{"compound": "Au3Hf3Ir2", "space_group": "P-62m, No. 189", "system": "V_Ir (q = 0), supercell size: 24 atoms, reference: pure elements", "method": "DFT-PBEsol", "remark": "doubtful", "defect formation enthalpy ΔH_f [eV]": 1.90}
{"compound": "SeTeTlY", "space_group": "R3m, No. 160", "system": "V_Tl (q = 0), supercell size: 28 atoms, reference: pure elements", "method": "DFT-r2SCAN", "defect formation enthalpy ΔH_f [eV]": 1.24}
{"compound": "Rh5Sr2Zn5", "space_group": "Pmmm, No. 47", "system": "B_i (q = 0), supercell size: 24 atoms, reference: pure elements", "method": "DFT-HSE06", "remark": "doubtful: it includes the strain energy of another functional's geometry", "defect formation enthalpy ΔH_f [eV]": 0.00}
{"compound": "LaPdRhSi2", "space_group": "I-4m2, No. 119", "system": "Rh_Si (q = 0), supercell size: 25 atoms, reference: pure elements", "method": "r2SCAN+SOC", "remark": "doubtful: it includes the strain energy of another functional's geometry", "defect formation enthalpy ΔH_f [eV]": 0.76}
{"compound": "MgRh8Y3", "space_group": "Cm, No. 8", "system": "Rh_Y (q = 0) (next to 3 Mg, 12 Rh and 1 Y), supercell size: 36 atoms, reference: pure elements", "method": "r2SCAN+SOC", "remark": "doubtful: it includes the strain energy of another functional's geometry", "defect formation enthalpy ΔH_f [eV]": 3.15}
{"compound": "AgIn9Ni5", "space_group": "P31m, No. 157", "system": "In_Ni (q = 0) (next to 8 In and 3 Ni), supercell size: 30 atoms, reference: pure elements", "method": "DFT-r2SCAN", "defect formation enthalpy ΔH_f [eV]": 1.73}
{"compound": "Ga6Sr", "space_group": "P4/mmm, No. 123", "system": "Sr_i (q = 0), 28-atom supercell, Sr-rich conditions", "method": "DFT (LDA)", "remark": "doubtful: it includes the strain energy of another functional's geometry", "defect formation enthalpy ΔH_f [eV]": 2.11}
{"compound": "zinc-blende BePo", "space_group": "F-43m, No. 216", "system": "H_i (q = 0), 32-atom supercell, Be-rich conditions", "method": "DFT-r2SCAN", "defect formation enthalpy ΔH_f [eV]": 2.38}